- Cu4Ni2SiGeO10 (space group Cm), +0.75% uniaxial strain along [001]: PBEsol (remark: doubtful) V/N 11.4 Å³ per atom
- YGaCu2O2Se2 (space group P4mm, tetragonal): SCAN+rVV10 calculated bandgap energy 0.00 eV